MgCd2In2SiO8 (space group Cm)
functional: LDA
remark: doubtful: it includes the strain energy of another functional's geometry
ΔH_mix relative to Cd3In2SiO8 (Cm) and Mg3In2SiO8 (Cm): 4.467 meV atom⁻¹